Computed values

Bi4SOSe2Cl4 (Cm) | r²SCAN+D3(BJ) | smallest first-neighbour distance of bismuth: 2.195 Å | longest center-to-vertex distance in the Bi coordination polyhedron: 3.102 Å
K2ZnCl4 (I4/mmm, tetragonal) | HSE06 | theoretical band gap: 4.8 eV
TiNbNi2Zn2 (P-3m1) | SevenNet-0 (machine-learned potential) | Voigt–Reuss–Hill shear modulus: 35.98 GPa | Young's modulus (Voigt–Reuss–Hill average): 100.3 GPa | stiffness matrix element C11: 250.9 GPa | stiffness matrix element C12: 173.5 GPa | stiffness matrix element C13: 113.2 GPa | stiffness matrix element C33: 172.9 GPa
SrMgGaAl2 (Imm2, orthorhombic) | MS0 (remark: doubtful: it includes the strain energy of another functional's geometry) | ΔH_f: -0.3 eV per atom